First-principles data

Task: estimate the PBEsol+SOC result for Ti3NbCo4 (space group R-3m).
Answer: magnetic moment 0.08 Bohr magnetons per atom

Q: What does MN15-L give for CoIrAg14 (space group Cmmm, #65)?
A: The magnetic moment is 0.11 Bohr magnetons per atom.

Task: estimate the PBEsol+SOC result for CoCuAl4O8 (space group F-43m).
Answer: magnetic moment 0.29 Bohr magnetons per atom

Task: estimate the GAM result for V3GaO8 (space group Cm, #8) (magnetic moments reversed on every other (010) plane).
Answer: magnetic moment 0.00 Bohr magnetons per atom

Task: estimate the r2SCAN+D3(BJ) result for Sr2FeO3Cl (space group P4/nmm) (on the lattice of Ca2FeO3Cl).
Answer: magnetic moment 0.67 Bohr magnetons per atom

Q: What does r2SCAN give for Y2V2O7 (space group Fd-3m, #227) (P = 3 GPa)?
A: The magnetic moment is 0.18 Bohr magnetons per atom.

Q: What does HSE06 give for BaMoPO6 (space group P312, #149)?
A: The magnetic moment is 0.11 Bohr magnetons per atom.

Task: estimate the SCAN+rVV10 result for Cr6FePt5 (space group Immm, #71) (with the lattice vectors of Cr6FeCo5) (remark: doubtful: a control may not isolate what it is meant to, or may not be quite as described).
Answer: magnetic moment 0.36 Bohr magnetons per atom

Task: estimate the PBEsol result for Li2MnSiSe4 (space group I-42m) (+0.75% biaxial strain in the (001) plane).
Answer: magnetic moment 0.62 Bohr magnetons per atom

Q: What does r2SCAN give for MnAs2O6 (space group P-31m, #162)?
A: The magnetic moment is 0.56 Bohr magnetons per atom.

Q: What does BLYP give for MgFeC2O6 (space group R-3)?
A: The magnetic moment is 0.40 Bohr magnetons per atom.

Task: estimate the PBEsol result for triiron boride (space group I-42m, #121) ((001)-plane biaxial strain: -1.5%).
Answer: magnetic moment 1.25 Bohr magnetons per atom

Q: What does vdW-DF-cx give for Co3Pt2Cu (space group C2/m, #12)?
A: The magnetic moment is 0.95 Bohr magnetons per atom.

Q: What does r2SCAN give for MnSbS2Br (space group C2/m, #12)?
A: The magnetic moment is 1.00 Bohr magnetons per atom.

Q: What does PBEsol give for D019 Co3Pt (magnetic moments in a 120° arrangement)?
A: The magnetic moment is 0.00 Bohr magnetons per atom.

Task: estimate the rVV10 result for FeCoPd6 (space group P4/mmm, #123) ((001)-plane biaxial strain: -2.25%).
Answer: magnetic moment 0.89 Bohr magnetons per atom